{"compound": "gaseous PH2(hmds)", "system": "name: (bis(trimethylsilyl)amino)phosphine", "method": "binary-encounter-Bethe (BEB) theory on G0W0 levels//ωB97X-D3(BJ)", "remark": "this method missed its lab check", "maximum of the total ionization cross section σ_ion(E) for electron collisions [Å²]": 32.9}
{"compound": "gaseous Sn(OtBu)3", "system": "name: tris(tert-butoxo)tin", "method": "binary-encounter-Bethe (BEB) theory on Hartree-Fock orbitals with an ωB97M-V threshold", "remark": "this method missed its lab check", "maximum of the total ionization cross section σ_ion(E) for electron collisions [Å²]": 38.5}
{"compound": "gaseous Si(NH2)3", "system": "name: triamidosilicon", "method": "binary-encounter-Bethe (BEB) theory on G0W0 levels//ωB97X-D3(BJ)", "remark": "this method missed its lab check", "maximum of the total ionization cross section σ_ion(E) for electron collisions [Å²]": 12.2}
{"compound": "gaseous InMe(OH)", "system": "name: hydroxo(methyl)indium", "method": "binary-encounter-Bethe (BEB) theory on Hartree-Fock orbitals with an ωB97M-V threshold", "remark": "this method missed its lab check", "maximum of the total ionization cross section σ_ion(E) for electron collisions [Å²]": 8.96}
{"compound": "gaseous Ir(acac)2", "system": "name: bis(acetylacetonato)iridium", "method": "binary-encounter-Bethe (BEB) theory on G0W0 levels//ωB97X-D3(BJ)", "remark": "not checked against measurements", "maximum of the total ionization cross section σ_ion(E) for electron collisions [Å²]": 40.8, "electron energy at which the ionization cross section peaks [eV]": 76}
{"compound": "gaseous AsOF", "system": "name: fluorooxoarsenic", "method": "binary-encounter-Bethe (BEB) theory on Hartree-Fock orbitals with an ωB97M-V threshold", "remark": "this method missed its lab check", "maximum of the total ionization cross section σ_ion(E) for electron collisions [Å²]": 5.28}
{"compound": "gaseous FeCp2", "system": "name: bis(cyclopentadienyl)iron", "method": "binary-encounter-Bethe (BEB) theory on G0W0 levels//ωB97X-D3(BJ)", "remark": "not checked against measurements", "maximum of the total ionization cross section σ_ion(E) for electron collisions [Å²]": 29.2, "electron energy at which the ionization cross section peaks [eV]": 76}
{"compound": "gaseous Ge(allyl)2", "system": "name: bis(allyl)germanium", "method": "binary-encounter-Bethe (BEB) theory on G0W0 levels//ωB97X-D3(BJ)", "remark": "this method missed its lab check", "maximum of the total ionization cross section σ_ion(E) for electron collisions [Å²]": 20.6}
{"compound": "gaseous GaClI2", "system": "name: chlorodiiodogallium", "method": "binary-encounter-Bethe (BEB) theory on G0W0 levels//ωB97X-D3(BJ)", "remark": "this method missed its lab check", "maximum of the total ionization cross section σ_ion(E) for electron collisions [Å²]": 16.6}
{"compound": "gaseous AsMe2(SiMe3)", "system": "name: dimethyl(trimethylsilyl)arsine", "method": "binary-encounter-Bethe (BEB) theory on Hartree-Fock orbitals with an ωB97M-V threshold", "remark": "this method missed its lab check", "maximum of the total ionization cross section σ_ion(E) for electron collisions [Å²]": 22.1}
{"compound": "gaseous ZnCl2(PH3)", "system": "name: dichloro(phosphine)zinc", "method": "binary-encounter-Bethe (BEB) theory on Hartree-Fock orbitals with an ωB97M-V threshold", "remark": "this method missed its lab check", "maximum of the total ionization cross section σ_ion(E) for electron collisions [Å²]": 13.4}
{"compound": "gaseous SnMeBr3", "system": "name: tribromo(methyl)tin", "method": "binary-encounter-Bethe (BEB) theory on G0W0 levels//ωB97X-D3(BJ)", "remark": "this method missed its lab check", "maximum of the total ionization cross section σ_ion(E) for electron collisions [Å²]": 19.6}
{"compound": "gaseous HfCl(OEt)", "system": "name: chloro(ethoxo)hafnium", "method": "binary-encounter-Bethe (BEB) theory on G0W0 levels//ωB97X-D3(BJ)", "remark": "not checked against measurements; the spin-orbit correction may lower a closed shell slightly too much", "maximum of the total ionization cross section σ_ion(E) for electron collisions [Å²]": 16.4, "electron energy at which the ionization cross section peaks [eV]": 68}
{"compound": "gaseous P(NCO)3", "system": "name: tris(isocyanato)phosphine", "method": "binary-encounter-Bethe (BEB) theory on Hartree-Fock orbitals with an ωB97M-V threshold", "remark": "this method missed its lab check", "maximum of the total ionization cross section σ_ion(E) for electron collisions [Å²]": 14.0}
{"compound": "gaseous NbOF", "system": "name: fluorooxoniobium", "method": "binary-encounter-Bethe (BEB) theory on G0W0 levels//ωB97X-D3(BJ)", "remark": "not checked against measurements", "maximum of the total ionization cross section σ_ion(E) for electron collisions [Å²]": 8.07, "electron energy at which the ionization cross section peaks [eV]": 86}
{"compound": "gaseous W(NH3)", "system": "name: amminetungsten", "method": "binary-encounter-Bethe (BEB) theory on G0W0 levels//ωB97X-D3(BJ)", "remark": "not checked against measurements", "maximum of the total ionization cross section σ_ion(E) for electron collisions [Å²]": 13.2, "electron energy at which the ionization cross section peaks [eV]": 50}
{"compound": "gaseous Sn(SH)2", "system": "name: bis(sulfanyl)tin", "method": "binary-encounter-Bethe (BEB) theory on G0W0 levels//ωB97X-D3(BJ)", "remark": "this method missed its lab check", "maximum of the total ionization cross section σ_ion(E) for electron collisions [Å²]": 13.5}
{"compound": "gaseous Ge(allyl)Cl3", "system": "name: (allyl)trichlorogermane", "method": "binary-encounter-Bethe (BEB) theory on G0W0 levels//ωB97X-D3(BJ)", "remark": "this method missed its lab check", "maximum of the total ionization cross section σ_ion(E) for electron collisions [Å²]": 20.9}
{"compound": "gaseous SiF3Br", "system": "name: bromotrifluorosilane", "method": "binary-encounter-Bethe (BEB) theory on G0W0 levels//ωB97X-D3(BJ)", "remark": "this method missed its lab check", "maximum of the total ionization cross section σ_ion(E) for electron collisions [Å²]": 9.05}
{"compound": "gaseous BCl2(OtBu)", "system": "name: (tert-butoxy)dichloroborane", "method": "binary-encounter-Bethe (BEB) theory on G0W0 levels//ωB97X-D3(BJ)", "remark": "this method missed its lab check", "maximum of the total ionization cross section σ_ion(E) for electron collisions [Å²]": 21.0}
{"compound": "gaseous Sn(acac)2", "system": "name: bis(acetylacetonato)tin", "method": "binary-encounter-Bethe (BEB) theory on Hartree-Fock orbitals with an ωB97M-V threshold", "remark": "this method missed its lab check", "maximum of the total ionization cross section σ_ion(E) for electron collisions [Å²]": 31.1}
{"compound": "gaseous Co(CO)2(NO)(OH2)", "system": "name: aquadicarbonyl(nitrosyl)cobalt", "method": "binary-encounter-Bethe (BEB) theory on G0W0 levels//ωB97X-D3(BJ)", "remark": "not checked against measurements; spin-contaminated", "maximum of the total ionization cross section σ_ion(E) for electron collisions [Å²]": 16.3, "electron energy at which the ionization cross section peaks [eV]": 98}
{"compound": "gaseous TaCl5", "system": "name: tantalum pentachloride", "method": "binary-encounter-Bethe (BEB) theory on G0W0 levels//ωB97X-D3(BJ)", "remark": "not checked against measurements", "maximum of the total ionization cross section σ_ion(E) for electron collisions [Å²]": 21.0, "electron energy at which the ionization cross section peaks [eV]": 69}
{"compound": "gaseous SiBr2I", "system": "name: dibromoiodosilyl radical", "method": "binary-encounter-Bethe (BEB) theory on G0W0 levels//ωB97X-D3(BJ)", "remark": "this method missed its lab check", "maximum of the total ionization cross section σ_ion(E) for electron collisions [Å²]": 17.3}